First-principles data

Li on Ga's site in α-Ga2O3 in R-3c was studied in r²SCAN with HSE06 band edges (remark: a further charge may be stable), where its lowest stable charge equals -2 e.
Within LAK on r²SCAN geometries, a Ga atom (bonded to 4 O; 3.56 Å from the defect) at an O vacancy holding one H (charge -1; as H on metal; the missing O was bonded to 2 Ga and 1 Zn; nearest metals Ga at 1.7 Å, Ga at 2.0 Å, Zn at 2.2 Å, Ga at 3.6 Å and Ga at 3.6 Å) in amorphous Ga-Zn oxide (Ga:Zn = 1:1) (remark: such values missed their lab check; a learned potential made the glass; metals trap two of the electrons) is found to have a quadrupole coupling C_Q of ⁷¹Ga of -11.7 MHz.
Ba on Nb's site in ferroelectric LiNbO3 in R3c was studied in r2SCAN, where its distance from the Ba atom to its nearest neighbour, O (charge +3) equals 2.58 Å, its displacement of the Ba atom from the lattice site (charge +3) equals 0.46 Å, its distance from the Ba atom to its nearest neighbour, O (charge +1) equals 2.40 Å, its displacement of the Ba atom from the lattice site (charge +1) equals 0.48 Å, its distance from the Ba atom to its nearest neighbour, O (charge -1) equals 2.40 Å and its displacement of the Ba atom from the lattice site (charge -1) equals 0.57 Å.
an isolated Au adatom on monolayer WS2 under 1.5% biaxial tensile strain was studied in transition-state theory on r²SCAN+rVV10 (remark: this method missed its lab check on barriers; the prefactor is assumed, and may be tenfold off), where its rate per path of hopping in the easiest direction (25 °C) equals 1.2e+11 s⁻¹ and its rate per path of hopping in the easiest direction (100 °C) equals 3.4e+11 s⁻¹.
Within r2SCAN, Ni diffusing interstitially in tetragonal Ti2CN in I41/amd (an ordered alloy) is found to have a Bader charge of Ni (in the lowest state) of 0.20 e, a magnetic moment of Ni (in the lowest state) of 0 μB, a relaxation volume (in the lowest state) of 16.0 Å³, a shortest Ni-C distance (in the lowest state) of 1.92 Å, a shortest Ni-N distance (in the lowest state) of 1.92 Å and a shortest Ni-Ti distance (in the lowest state) of 2.16 Å.
Within r2SCAN, an O atom (bonded to 1 In and 2 Ga at 1.85 to 2.11 Å) (the higher in coupling of 2 such) in amorphous In-Ga oxide (In:Ga = 1:2) (defect-free, quenched sample 5) (remark: such values missed their lab check; a learned potential made the glass) is found to have a quadrupole coupling C_Q of ¹⁷O of 5.85 MHz and a field-gradient asymmetry η of 0.46.
Within optB88-vdW//rev-vdW-DF2, the reaction Al(CH3CH(CH2)CH3)2(Me-amd)* → Al(CH3CH(CH2)CH3)2* + Me-amd* on Al-terminated NiAl(100) (Me-amd: N,N'-dimethylacetamidinate) (remark: this method puts whole depositions too far uphill) is found to have a reaction energy (each species adsorbed separately) of -0.20 eV.
Within HSE06 on r²SCAN geometries, an O atom (neighbours Ga at 1.89 Å (which has 4 O), Ga at 2.03 Å (5 O), Zn at 2.10 Å (4 O), In at 2.41 Å (4 O); 2.1 Å from the defect) at an O vacancy (charge +1; the missing O was bonded to 1 In and 2 Ga; nearest metals In at 1.4 Å, Ga at 2.0 Å, Ga at 2.4 Å, In at 3.3 Å and Zn at 3.5 Å) in amorphous In-Ga-Zn oxide (In:Ga:Zn = 2:3:1) (remark: not checked against measurements; a learned potential made the glass; this form is never the stable one in HSE06) is found to have an isotropic ¹⁷O hyperfine coupling of -56.8 MHz, a principal ¹⁷O hyperfine value (smallest in size) of -39.2 MHz, a principal ¹⁷O hyperfine value (middle in size) of -39.6 MHz and a principal ¹⁷O hyperfine value (largest in size) of -91.7 MHz.
Within PBEsol ΔSCF on r²SCAN+rVV10 geometries, a surface Co atom (bonded to 7 Si, and to I of the adsorbate; 0.5 Å below the adsorbate-free surface's top heavy atom; one of 3 alike) beside intact adsorbed SiI4 on bare CoSi2(111), ending in a Si-Co-Si trilayer (coverage 0.91 per nm²) (remark: its lab check passed, but had no case like this; its calibration, in a metal, may not carry over; at best metastable, as a reacted form is lower) is found to have a core-level Co 2p3/2 binding energy (from the Fermi level, calibrated to one measured line) of 778.34 eV.
Within PBEsol ΔSCF on r²SCAN geometries, Hf-site Y complexed with interstitial Cu (Y(Hf)–Cu(i)) in monoclinic hafnia (charge +2, atom: O with 1 Cu at 1.82 Å, 2 Hf at 2.18 to 2.19 Å and 1 Y at 2.33 Å, 1.8 Å from the defect) (remark: such values missed their lab check; less sure, as charge may have moved towards the hole) is found to have a core-level O 1s binding-energy shift (relative to the same site in the perfect crystal) of 1.03 eV and a core-level O 1s binding-energy shift (relative to the mean over O's sites in the perfect crystal) of 0.79 eV.
Within r²SCAN-D4/SMD//B3LYP-D4 with no outer waters, the aqueous conversion of [Mn(C2H8N2)(OH)(H2O)2]⁺ (distorted trigonal bipyramidal, sextet, ligand bound by 2 amine N) to [Mn(C2H8N2)(OH)(H2O)]⁺ (tetrahedral, sextet, ligand bound by 2 amine N) (balanced by liquid water; ligand, in any protonation state: ethylenediamine) (remark: not checked against measurements) is found to have a standard Gibbs energy change at 25 °C of 8.0 kJ/mol.
Within RPBE//r²SCAN+rVV10, aluminum (100) surface, bare before adsorption, with 0.8 × 10¹⁴ I atoms/cm² adsorbed (1.27 nm² cell) (remark: r2SCAN+rVV10 missed its lab check on level shifts) is found to have a work function of 4.28 eV and a change in work function from the unmodified surface of 0.04 eV.
Within ωB97M-V/C-PCM//B3LYP-D4, the Si-N cleavage reaction in silicon nitride wet etching by aqueous H2F3⁻ (model cluster Si(NHSiH3)F2-NHSiH3) (3 further explicit waters, etchant at 1 mol/L, associative path) (remark: this method missed its lab check; in ωB97M-V/SMD it lies below a neighboring minimum, so is no barrier from that side) is found to have a Gibbs energy of the fourth transition state relative to the separated reactants (2 H transfers, 25 °C) of -19.6 kJ/mol.
the attack of HF2⁻ on SiF3-CH2CH2SiH3 (a cluster representing SiC or SiCO) with Si–C cleavage in water (3 further explicit waters, etchant at 1 mol/L, associative path) was studied in LC-ωPBE-D3(BJ)/SMD//B3LYP-D4 (remark: this method missed its lab check; the change with temperature is unreliable; B3LYP-D4 and ωB97M-V disagree, so the saddle may be misplaced), where its log10 of the Eyring rate per bond in s⁻¹ (80 °C, 1 mol/L of etchant) equals -6.0.
Within DD-PBE0 on HSE06 geometries, Mn on Ga's site next to interstitial Li in wurtzite GaN in P63mc (charge +1, spin 2, about C1 symmetry, nucleus: Ga with 4 N at 1.88 to 2.00 Å and 1 Li at 2.33 Å, 3.39 Å from the atom with the most spin) is found to have a quadrupole coupling eQVzz/h of ⁶⁹Ga of -25.0 MHz and a net spin on the atom (in its Voronoi cell) of 0.014 electrons.
Within HSE06 on r²SCAN geometries, an O atom (bonded to 4 In; 3.35 Å from the defect) at interstitial H (charge -1; as H on metal; nearest metals In at 1.8 Å, In at 1.9 Å, In at 3.0 Å, In at 3.5 Å and Zn at 3.6 Å) in In-Zn-O in the amorphous phase (In:Zn at. ratio 5:1) (remark: such values missed their lab check; a learned potential made the glass; usually not the lowest form at this charge) is found to have a quadrupole coupling C_Q of ¹⁷O of 1.33 MHz.